DFT results

Ta2W3Mo4 (P-3m1), (11-20) surface, 8.9 Å film by PBEsol → density of states within about 0.2 eV of the Fermi energy 0.718 states/eV per atom